BSE on r²SCAN run on NaSr3SbO6 (space group R-3c) finished: linear dichroism of the O K edge = 0.43 Mb, depth of the O K edge's first peak under the conduction band by the Bethe-Salpeter equation = 1.2 eV
BSE on r²SCAN run on Ba₅OS₄ (space group #166) finished: linear dichroism of the O K edge = 0.62 Mb, depth of the O K edge's first peak under the conduction band by the Bethe-Salpeter equation = -0.6 eV
BSE on r²SCAN run on ZnHPO₄·H₂O (space group #2) finished: linear dichroism of the O K edge = 2.08 Mb, depth of the O K edge's first peak under the conduction band by the Bethe-Salpeter equation = -1.5 eV
BSE on r²SCAN run on KSeO₂F (potassium fluoroselenite) (space group #11) finished: linear dichroism of the O K edge = 4.66 Mb, depth of the O K edge's first peak under the conduction band by the Bethe-Salpeter equation = 3.6 eV
BSE on r²SCAN run on Ba2TiOF6 (space group Cc) finished: linear dichroism of the O K edge = 3.37 Mb, depth of the O K edge's first peak under the conduction band by the Bethe-Salpeter equation = 3.5 eV
BSE on r²SCAN run on LaO₉V₃ (space group #11) finished: linear dichroism of the O K edge = 3.68 Mb, depth of the O K edge's first peak under the conduction band by the Bethe-Salpeter equation = 2.8 eV
BSE on r²SCAN run on perovskite calcium stannate finished: linear dichroism of the O K edge = 1.34 Mb, depth of the O K edge's first peak under the conduction band by the Bethe-Salpeter equation = -0.5 eV
BSE on r²SCAN run on β-mercuric chromate finished: linear dichroism of the O K edge = 3.43 Mb, depth of the O K edge's first peak under the conduction band by the Bethe-Salpeter equation = 1.9 eV
BSE on r²SCAN run on GaO₃Si (space group #15) finished: linear dichroism of the O K edge = 2.392 Mb, depth of the O K edge's first peak under the conduction band by the Bethe-Salpeter equation = 1.1 eV
BSE on r²SCAN run on NbO₅Sb (space group #15) finished: linear dichroism of the O K edge = 2.19 Mb, depth of the O K edge's first peak under the conduction band by the Bethe-Salpeter equation = -0.2 eV
BSE on r²SCAN run on HoO₆RhSr₃ (space group #167) finished: linear dichroism of the O K edge = 0.68 Mb, depth of the O K edge's first peak under the conduction band by the Bethe-Salpeter equation = 2.2 eV
BSE on r²SCAN run on BO₆Sc₃ (space group #36) finished: linear dichroism of the O K edge = 0.94 Mb, depth of the O K edge's first peak under the conduction band by the Bethe-Salpeter equation = 0.8 eV
BSE on r²SCAN run on Ca₄OP₂ (space group #139) finished: linear dichroism of the O K edge = 2.98 Mb, depth of the O K edge's first peak under the conduction band by the Bethe-Salpeter equation = -1.0 eV
BSE on r²SCAN run on Ba₃Bi₂O₆ (space group #139) finished: linear dichroism of the O K edge = 1.19 Mb, depth of the O K edge's first peak under the conduction band by the Bethe-Salpeter equation = -0.7 eV
BSE on r²SCAN run on O₉Sb₂Si₃ (space group #176) finished: linear dichroism of the O K edge = 0.66 Mb, depth of the O K edge's first peak under the conduction band by the Bethe-Salpeter equation = 0.9 eV
BSE on r²SCAN run on InNaO₆Si₂ (space group #15) finished: linear dichroism of the O K edge = 1.69 Mb, depth of the O K edge's first peak under the conduction band by the Bethe-Salpeter equation = 0.3 eV
BSE on r²SCAN run on O₈Sb₂Zn₃ (space group #14) finished: linear dichroism of the O K edge = 4.82 Mb, depth of the O K edge's first peak under the conduction band by the Bethe-Salpeter equation = 0.6 eV
BSE on r²SCAN run on AlTaO₄ (aluminum tantalate) (space group #60) finished: linear dichroism of the O K edge = 1.55 Mb, depth of the O K edge's first peak under the conduction band by the Bethe-Salpeter equation = 1.0 eV
BSE on r²SCAN run on CuNaO (space group #139) finished: linear dichroism of the O K edge = 1.42 Mb, depth of the O K edge's first peak under the conduction band by the Bethe-Salpeter equation = 0.5 eV
BSE on r²SCAN run on CrVO4-type indium phosphate (space group #63) finished: linear dichroism of the O K edge = 2.87 Mb, depth of the O K edge's first peak under the conduction band by the Bethe-Salpeter equation = -3.2 eV
BSE on r²SCAN run on GeO₈Zr₃ (space group #121) finished: linear dichroism of the O K edge = 0.51 Mb, depth of the O K edge's first peak under the conduction band by the Bethe-Salpeter equation = 0.9 eV
BSE on r²SCAN run on Nd3UO6Cl3 (space group P63/m) finished: linear dichroism of the O K edge = 0.30 Mb, depth of the O K edge's first peak under the conduction band by the Bethe-Salpeter equation = 0.8 eV
BSE on r²SCAN run on Ba₂CeO₆Pb (space group #148) finished: linear dichroism of the O K edge = 0.159 Mb, depth of the O K edge's first peak under the conduction band by the Bethe-Salpeter equation = 0.8 eV
BSE on r²SCAN run on pyrochlore lanthanum cerate finished: linear dichroism of the O K edge = 0.00 Mb, depth of the O K edge's first peak under the conduction band by the Bethe-Salpeter equation = 0.9 eV
BSE on r²SCAN run on Dy₂O₅S₂Ti₂ (space group #139) finished: linear dichroism of the O K edge = 0.62 Mb, depth of the O K edge's first peak under the conduction band by the Bethe-Salpeter equation = 0.4 eV
BSE on r²SCAN run on LiO₉P₃Pb (space group #2) finished: linear dichroism of the O K edge = 3.05 Mb, depth of the O K edge's first peak under the conduction band by the Bethe-Salpeter equation = 0.0 eV
BSE on r²SCAN run on Bi₂ClO₄Tm (space group #123) finished: linear dichroism of the O K edge = 1.06 Mb, depth of the O K edge's first peak under the conduction band by the Bethe-Salpeter equation = -1.5 eV
BSE on r²SCAN run on Ruddlesden-Popper Ba2SnO4 (space group I4/mmm) finished: linear dichroism of the O K edge = 1.67 Mb, depth of the O K edge's first peak under the conduction band by the Bethe-Salpeter equation = -0.3 eV
BSE on r²SCAN run on BiNaO₂ (space group #15) finished: linear dichroism of the O K edge = 0.83 Mb, depth of the O K edge's first peak under the conduction band by the Bethe-Salpeter equation = -1.3 eV
BSE on r²SCAN run on Ca₂O₈Sn₃ (space group #12) finished: linear dichroism of the O K edge = 1.92 Mb, depth of the O K edge's first peak under the conduction band by the Bethe-Salpeter equation = -0.3 eV
BSE on r²SCAN run on Ba₂O₈Sn₃ (space group #12) finished: linear dichroism of the O K edge = 1.70 Mb, depth of the O K edge's first peak under the conduction band by the Bethe-Salpeter equation = -1.3 eV
BSE on r²SCAN run on La₆MoO₁₂ (space group #148) finished: linear dichroism of the O K edge = 0.34 Mb, depth of the O K edge's first peak under the conduction band by the Bethe-Salpeter equation = -2.0 eV